Simulation summary

Calculations on V$_{N}^{0}$ (site 14 of 16) in ordered Si$_{1.25}$Ge$_{1.75}$N$_4$ (space group P1) (28-atom host supercell) with LDA (remark: doubtful) yield a net spin magnetic moment per cell of 0.498 Bohr magnetons and a maximum site-projected spin moment of 0.198 Bohr magnetons.